{"formula": "CaAg2SnSe4", "sg": "#82", "xc": "r²SCAN0", "theoretical smallest direct gap [eV]": 2.282}
{"formula": "SrTlSCl", "sg": "#160", "xc": "rVV10", "volume [Å³ per atom]": 30.8}
{"formula": "gamma-lead tetragermanate", "xc": "PBEsol", "theoretical band gap [eV]": 3.65}
{"formula": "BeZn4S3Te2", "sg": "#160", "case": "(10-10) in-plane biaxial strain of +2%, no out-of-plane cell relaxation", "xc": "PET-OMat-S (machine-learned potential)", "energy relative to the unstrained cell [meV/atom]": 7.344, "mean in-plane stress, positive in tension [GPa]": 2.476}